Calculated properties

harmonic transition-state theory on optB88-vdW//rev-vdW-DF2 predicts that the reaction MoCp(CO)2(NO)* + H* → Mo(CO)2(NO)* + CpH* on Mo(321) precovered with 10.8 H per nm² (lateral cell area: 1.67 nm²) (remark: the same calculation in rev-vdW-DF2 missed its lab check on clean surfaces' barriers; an adsorbed state may be short-lived; the layer rearranges into a higher form than its reference, and a lower one may exist; only an estimate, as no saddle converged; may be too fast, as any rise to the separated fragments isn't counted; further bonds break past the saddle) has a log10 of the site-normalized forward rate constant in s⁻¹ at unit coverages, 200 °C of -14.5, a log10 of the site-normalized forward rate constant in s⁻¹ at unit coverages, 300 °C of -9.3 and a log10 of the site-normalized forward rate constant in s⁻¹ at unit coverages, 400 °C of -5.7.

harmonic transition-state theory on RPBE//rev-vdW-DF2 gives the elementary step IrH(PF$_3$)$_4$* → IrH(PF$_3$)$_3$* + PF$_3$* over Ir(111) in the presence of 5.6 preadsorbed NH species per nm² (lateral cell area: 1.61 nm²) (remark: the layer has a lower arrangement that the search missed; the barrier may be too high, as the path starts above the reactants' lowest state; the layer rearranges into a higher form than its reference, and a lower one may exist; the search may have missed a lower arrangement of the layer; a lower path, on which other bonds change too, may exist; only an estimate, as no saddle converged; may be too fast, as any rise to the separated fragments isn't counted; the reactant is unbound in this method, so this means little) a log10 k$_{fwd}$ (s⁻¹) at 200 °C of -9.4, a log10 k$_{fwd}$ (s⁻¹) at 300 °C of -5.8 and a log10 k$_{fwd}$ (s⁻¹) at 400 °C of -3.3.

harmonic transition-state theory on RPBE//rev-vdW-DF2 gives the elementary step cyclo[C(CC)CCHCHCH]* → cyclo[C(CC)CCCHCH]* + H* on the Al/Ru-terminated RuAl(110) surface a log10 k$_{fwd}$ (s⁻¹) at 200 °C of 3.1, a log10 k$_{fwd}$ (s⁻¹) at 300 °C of 4.9, a log10 k$_{fwd}$ (s⁻¹) at 400 °C of 6.2 and a log10 of the reverse rate constant in s⁻¹ at 300 °C, per site at unit coverages of 5.9.

harmonic transition-state theory on rev-vdW-DF2 gives CN* dissociation to C* and N* on Ni$_2$Al$_3$(10$\bar{1}$1) terminated by Al (remark: this method missed its lab check on barriers) a log10 k$_{fwd}$ (s⁻¹) at 200 °C of -4.9, a log10 k$_{fwd}$ (s⁻¹) at 300 °C of -1.8, a log10 k$_{fwd}$ (s⁻¹) at 400 °C of 0.4 and a log10 of the reverse rate constant in s⁻¹ at 300 °C, per site at unit coverages of -18.2.

harmonic transition-state theory on rev-vdW-DF2 predicts that the reaction Ti(CH3)Cp2* → TiCp2* + CH3* on Si/Ti-terminated Ti5Si3(0001) (remark: this method missed its lab check on barriers; the program warned about an electronic state; an adsorbate's ring lies on the surface, and has nearly left its metal) has a log10 k$_{fwd}$ (s⁻¹) at 200 °C of 7.0, a log10 k$_{fwd}$ (s⁻¹) at 300 °C of 8.1 and a log10 k$_{fwd}$ (s⁻¹) at 400 °C of 8.9.

harmonic transition-state theory on RPBE//rev-vdW-DF2 gives the reaction Rh(cyclo[CH2CHCHCHCHCH])* → Rh* + cyclo[CH2CHCHCHCHCH]* on Rh(211) (remark: an adsorbate's ring lies on the surface, and has nearly left its metal) a log10 k$_{fwd}$ (s⁻¹) at 200 °C of 6.4, a log10 k$_{fwd}$ (s⁻¹) at 300 °C of 7.5 and a log10 k$_{fwd}$ (s⁻¹) at 400 °C of 8.3.

harmonic transition-state theory on RPBE//rev-vdW-DF2 predicts that AlF$_2$(ads) → AlF(ads) + F(ads) on Al-terminated D023-ZrAl$_3$(110) has a log10 k$_{fwd}$ (s⁻¹) at 200 °C of 7.7, a log10 k$_{fwd}$ (s⁻¹) at 300 °C of 8.7, a log10 k$_{fwd}$ (s⁻¹) at 400 °C of 9.4 and a log10 of the reverse rate constant in s⁻¹ at 300 °C, per site at unit coverages of 10.9.

harmonic transition-state theory on optB88-vdW//rev-vdW-DF2 predicts that Al(C5H5)Cl2* → Al(C5H5)Cl* + Cl* over Al/Rh-terminated RhAl(110) (remark: the same calculation in rev-vdW-DF2 missed its lab check on barriers; an adsorbate's ring lies on the surface, and has nearly left its metal) has a log10 k$_{fwd}$ (s⁻¹) at 200 °C of 9.6, a log10 k$_{fwd}$ (s⁻¹) at 300 °C of 10.1, a log10 k$_{fwd}$ (s⁻¹) at 400 °C of 10.4 and a log10 of the reverse rate constant in s⁻¹ at 300 °C, per site at unit coverages of 9.7.

harmonic transition-state theory on r²SCAN+rVV10//rev-vdW-DF2 gives Si$_2$H$_6$* → SiH$_3$SiH$_2$* + H* on CoSi$_2$(111), Si-terminated, 1.3 iPr-amd nm⁻² precoverage (1.49 nm² cell, iPr-amd: N,N'-diisopropylacetamidinate) (remark: the same calculation in rev-vdW-DF2 missed its lab check on clean surfaces' barriers) a log10 k$_{fwd}$ (s⁻¹) at 200 °C of 7.8, a log10 k$_{fwd}$ (s⁻¹) at 300 °C of 8.4, a log10 k$_{fwd}$ (s⁻¹) at 400 °C of 8.9, a log10 of the reverse rate constant in s⁻¹ at 300 °C, per site at unit coverages of -1.7 and a log10 of the unblocked reaction probability per gas-surface encounter at 300 °C (no blocking by the layer) of -4.3.

harmonic transition-state theory on rev-vdW-DF2 gives the reaction Hf(NH2)CpCl2* → HfCpCl2* + NH2* on Hf/N-terminated HfN(100) (remark: this method missed its lab check on barriers) a log10 k$_{fwd}$ (s⁻¹) at 200 °C of 4.0, a log10 k$_{fwd}$ (s⁻¹) at 300 °C of 5.6, a log10 k$_{fwd}$ (s⁻¹) at 400 °C of 6.7 and a log10 of the reverse rate constant in s⁻¹ at 300 °C, per site at unit coverages of 10.6.

harmonic transition-state theory on rev-vdW-DF2 predicts that the reaction Ru(cymene)(chd)* → Ru(cymene)* + chd* on Ru(0001) precovered with 10.1 H per nm² (1.59 nm² cell, chd: 1,3-cyclohexadiene, cymene: p-cymene) (remark: this method missed its lab check on clean surfaces' barriers; the layer rearranges into a higher form than its reference, and a lower one may exist; the search may have missed a lower arrangement of the layer; the path may rise further; only an estimate, as no saddle converged; may be too fast, as any rise to the separated fragments isn't counted) has a log10 k$_{fwd}$ (s⁻¹) at 200 °C of 1.8, a log10 k$_{fwd}$ (s⁻¹) at 300 °C of 3.8 and a log10 k$_{fwd}$ (s⁻¹) at 400 °C of 5.2.

harmonic transition-state theory on RPBE//rev-vdW-DF2 gives the O-transfer step from adsorbed CF$_2$O to the Pt(111) surface, CF$_2$O* → CF$_2$* + O* (remark: the reactant is unbound in this method, so this means little) a log10 k$_{fwd}$ (s⁻¹) at 200 °C of -9.6, a log10 k$_{fwd}$ (s⁻¹) at 300 °C of -6.0 and a log10 k$_{fwd}$ (s⁻¹) at 400 °C of -3.5.

harmonic transition-state theory on rev-vdW-DF2 predicts that the reaction SiHCl3* → SiHCl2* + Cl* on Si-terminated tetragonal WSi2(112) precovered with 8.0 Cl per nm² (1.24 nm² cell) (remark: this method missed its lab check on clean surfaces' barriers; the surface itself rearranges; the layer rearranges into a lower form than its reference; the layer has a lower arrangement that the search missed; counts from the reactant's rearranged layer; the top may be too high, as its layer is in a higher form than the reactant's; may include a further rebuilding of the surface) has a log10 k$_{fwd}$ (s⁻¹) at 200 °C of -27.0, a log10 k$_{fwd}$ (s⁻¹) at 300 °C of -20.2 and a log10 k$_{fwd}$ (s⁻¹) at 400 °C of -15.4.

harmonic transition-state theory on RPBE//rev-vdW-DF2 gives Ni(CH$_2$CHCH$_2$)* → Ni(CH$_2$CHCH)* + H* on the Al-terminated NiAl(100) surface a log10 k$_{fwd}$ (s⁻¹) at 200 °C of 4.8, a log10 k$_{fwd}$ (s⁻¹) at 300 °C of 6.2, a log10 k$_{fwd}$ (s⁻¹) at 400 °C of 7.3 and a log10 of the reverse rate constant in s⁻¹ at 300 °C, per site at unit coverages of 5.0.

harmonic transition-state theory on r²SCAN+rVV10//rev-vdW-DF2 predicts that the reaction Pt(CH3)3(Cp)* → Pt(CH2)(CH3)2(Cp)* + H* on Si-terminated PtSi(011) (axes b < a < c) precovered with 15.8 Si per nm² (lateral cell area: 1.58 nm²) (remark: the same calculation in rev-vdW-DF2 missed its lab check on clean surfaces' barriers; the search may have missed a lower arrangement of the layer; may be too fast, as any rise to the separated fragments isn't counted) has a log10 k$_{fwd}$ (s⁻¹) at 200 °C of -6.9, a log10 k$_{fwd}$ (s⁻¹) at 300 °C of -3.5, a log10 k$_{fwd}$ (s⁻¹) at 400 °C of -1.1 and a log10 of the reaction probability per incident gas molecule at 300 °C of -15.9.

harmonic transition-state theory on optB88-vdW//rev-vdW-DF2 gives MoO$_2$Br* → MoO$_2$* + Br* on the Si-terminated Mo$_5$Si$_3$(110) surface (remark: the same calculation in rev-vdW-DF2 missed its lab check on barriers; no saddle, and the path may rise further) a log10 k$_{fwd}$ (s⁻¹) at 200 °C of 9.3, a log10 k$_{fwd}$ (s⁻¹) at 300 °C of 10.0, a log10 k$_{fwd}$ (s⁻¹) at 400 °C of 10.4 and a log10 of the reverse rate constant in s⁻¹ at 300 °C, per site at unit coverages of 9.0.

harmonic transition-state theory on RPBE//rev-vdW-DF2 predicts that the reaction SiH3Cl* → SiH2Cl* + H* on Si-terminated MnP-type RhSi(011) (axes b < a < c) precovered with 4.4 PF3 per nm² (lateral cell area: 1.58 nm²) (remark: an adsorbed state may be short-lived; the reactant is unbound in this method, so this means little) has a log10 k$_{fwd}$ (s⁻¹) at 200 °C of 3.3, a log10 k$_{fwd}$ (s⁻¹) at 300 °C of 4.6 and a log10 k$_{fwd}$ (s⁻¹) at 400 °C of 5.5.

harmonic transition-state theory on RPBE//rev-vdW-DF2 predicts that the reaction C2H6* → C2H5* + H* on Al/Cu-terminated η2-CuAl(001) (axes b < c < a) (remark: the reactant is unbound in this method, so this means little) has a log10 k$_{fwd}$ (s⁻¹) at 200 °C of -3.8, a log10 k$_{fwd}$ (s⁻¹) at 300 °C of -1.2 and a log10 k$_{fwd}$ (s⁻¹) at 400 °C of 0.6.

harmonic transition-state theory on optB88-vdW//rev-vdW-DF2 predicts that the elementary step CH$_2$OH* → HCHO* + H* on the Si-terminated (210) surface of HfSi (cell with b < c < a) (remark: the same calculation in rev-vdW-DF2 missed its lab check on barriers) has a log10 k$_{fwd}$ (s⁻¹) at 200 °C of 7.7, a log10 k$_{fwd}$ (s⁻¹) at 300 °C of 8.6, a log10 k$_{fwd}$ (s⁻¹) at 400 °C of 9.2 and a log10 of the reverse rate constant in s⁻¹ at 300 °C, per site at unit coverages of 0.9.

harmonic transition-state theory on r²SCAN+rVV10//rev-vdW-DF2 predicts that SiH$_2$I$_2$(ads) → SiH$_2$I(ads) + I(ads) on MoSi$_2$(112) (tetragonal, Si termination, F precoverage 14.5 nm⁻²) (lateral cell area: 1.24 nm²) (remark: the same calculation in rev-vdW-DF2 missed its lab check on clean surfaces' barriers; the surface itself rearranges; an adsorbed state may be short-lived; the layer has a lower arrangement that the search missed; the layer rearranges into a higher form than its reference, and a lower one may exist; may include a further rebuilding of the surface; only an estimate, as no saddle converged) has a log10 k$_{fwd}$ (s⁻¹) at 200 °C of -42.7, a log10 k$_{fwd}$ (s⁻¹) at 300 °C of -33.2 and a log10 k$_{fwd}$ (s⁻¹) at 400 °C of -26.5.

harmonic transition-state theory on rev-vdW-DF2 predicts that surface SiH$_3$N(CH$_3$)$_2$ splitting into N(CH$_3$)$_2$ and SiH$_3$, all adsorbed, on Co/Si-terminated CoSi(100) precovered with 4.3 PF$_3$ per nm² (lateral cell area: 1.17 nm²) (remark: this method missed its lab check on clean surfaces' barriers; an adsorbed state may be short-lived; only an estimate, as no saddle converged; may be too fast, as any rise to the separated fragments isn't counted) has a log10 k$_{fwd}$ (s⁻¹) at 200 °C of -10.5, a log10 k$_{fwd}$ (s⁻¹) at 300 °C of -6.8 and a log10 k$_{fwd}$ (s⁻¹) at 400 °C of -4.1.

harmonic transition-state theory on RPBE//rev-vdW-DF2 gives Si$_2$Cl$_6$ decomposition (Si$_2$Cl$_6$* → 2 SiCl$_3$*) on Si-terminated (111) C54-TiSi$_2$ predosed with 3.7 CH$_3$CH(CH$_3$)O per nm² (lateral cell area: 1.36 nm²) (remark: the surface itself rearranges; the barrier may be too high, as the path starts above the reactants' lowest state; the layer rearranges into a higher form than its reference, and a lower one may exist; only an estimate, as no saddle converged; may be too fast, as any rise to the separated fragments isn't counted; the reactant is unbound in this method, so this means little) a log10 k$_{fwd}$ (s⁻¹) at 200 °C of -19.1, a log10 k$_{fwd}$ (s⁻¹) at 300 °C of -13.5 and a log10 k$_{fwd}$ (s⁻¹) at 400 °C of -9.6.

harmonic transition-state theory on rev-vdW-DF2 predicts that the reaction Al(Me-amd)* → Al* + Me-amd* on Al/Cu-terminated θ-CuAl2(101) (Me-amd: N,N'-dimethylacetamidinate) (remark: this method missed its lab check on barriers) has a log10 k$_{fwd}$ (s⁻¹) at 200 °C of 6.6, a log10 k$_{fwd}$ (s⁻¹) at 300 °C of 7.5, a log10 k$_{fwd}$ (s⁻¹) at 400 °C of 8.2 and a log10 of the reverse rate constant in s⁻¹ at 300 °C, per site at unit coverages of 9.2.

harmonic transition-state theory on RPBE//rev-vdW-DF2 gives the reaction Ni(iPr-amd)2* → Ni(iPr-amd)* + iPr-amd* on Ni/Si-terminated NiSi(010) (axes b < a < c) (iPr-amd: N,N'-diisopropylacetamidinate) (remark: the surface itself rearranges; may include a sideways shift of the top layer, which this method favours) a log10 k$_{fwd}$ (s⁻¹) at 200 °C of 2.6, a log10 k$_{fwd}$ (s⁻¹) at 300 °C of 4.2 and a log10 k$_{fwd}$ (s⁻¹) at 400 °C of 5.3.